Ca₄SbBiO (I4mm, no. 107); GGA-PBE; energy of formation -1.6 eV/atom
AlB5P6 (Amm2); PBE+D3(BJ); energy of formation 0.2 eV/atom
Hf₂GeSiS₂ (P4̄m2, no. 115); GGA-PBEsol; energy of formation -1.2 eV/atom
Fe3Ni3Se8 (C2/m); optB88-vdW (remark: doubtful: it includes the strain energy of another functional's geometry); energy of formation -0.1 eV/atom
ZrTaSiGe (Pmn21); GGA-PBE; energy of formation -0.4 eV/atom
Li2VNbO6 (Fm-3m); WC (remark: doubtful: it includes the strain energy of another functional's geometry); energy of formation -2.3 eV/atom
Zr3SiC4 (P-43m); SevenNet-l3i5 (machine-learned potential); energy of formation -0.1 eV/atom
TaSbO₅ (P1, no. 1), P1 atomic arrangement with 67% mixed pairs; WC (remark: doubtful: it includes the strain energy of another functional's geometry); energy of formation -2.0 eV/atom
TaNbO5 (P21/m); r²SCAN; energy of formation -3.0 eV/atom
TaTi₃Si₄ (Pmmm, no. 47); PET-OMat-S (machine-learned potential); energy of formation -0.5 eV/atom
Sc₂InN₃ (C2/m, no. 12), C2/m atomic arrangement with 44% mixed pairs; MACE-MPA-0 (machine-learned potential); energy of formation -1.2 eV/atom
NbMoSSe₃ (P3m1, no. 156); PBE+D3(BJ); energy of formation -0.9 eV/atom
Cu₆PtGa (P4/mmm, no. 123); PET-OMat-S (machine-learned potential); energy of formation -0.1 eV/atom
AgCd2GaS4 (Pmn21); SevenNet-l3i5 (machine-learned potential); energy of formation -0.6 eV/atom
MnFeCo₃Ni₃ (P4mm, no. 99); GGA-PBEsol (remark: doubtful: it includes the strain energy of another functional's geometry); energy of formation 0.0 eV/atom
Nb₂CSb MAX phase; MACE-MPA-0 (machine-learned potential); energy of formation -0.5 eV/atom
Mg₂GeSiO₆ (Cc, no. 9); SevenNet-l3i5+D3(BJ) (machine-learned potential); energy of formation -2.5 eV/atom
Ga₂Al₂N₃As (R3m, no. 160); SCAN (remark: doubtful: it includes the strain energy of another functional's geometry); energy of formation -0.7 eV/atom
Al₂GaAs₃ (Imm2, no. 44); LDA; energy of formation -0.4 eV/atom
TiMnPb₂Si₂ (C2/m, no. 12); GGA-PBEsol; energy of formation 0.2 eV/atom
Ni₃Cu₃Sn₂ (Pmm2, no. 25); PET-OMat-S (machine-learned potential); energy of formation -0.1 eV/atom
Fe₄Ni (I4/mmm, no. 139); r2SCAN+rVV10 (remark: doubtful: it includes the strain energy of another functional's geometry); energy of formation 0.0 eV/atom
VSnS₃Se (P3m1, no. 156); r²SCAN (remark: doubtful: it includes the strain energy of another functional's geometry); energy of formation -0.6 eV/atom
silicon dioxide (Cmcm, no. 63); GGA-PBEsol; energy of formation -2.9 eV/atom; vs expt.: SiO2 (amorphous, vitreous): formation enthalpy = -903.49 kJ/mol (298 K)